Crystal; Space group; System; Functional; Result
Cu₃Pt₄Sn; I4/mmm, #139; -; HSE06; average volume per atom 14.5 Å^3/atom
GeS₄Sn; -; atomically thin sheet; PBEsol+D3; ionisation energy 6.49 eV
BaP₂Ta; R-3m, #166; -; PBEsol; lowest zone-center optical phonon frequency (negative if imaginary) 80.78 cm⁻¹
NbSBr2; C2; -; HSE06+D3; ⟨dNN⟩ (S site, 2-fold coordination) 2.463 Å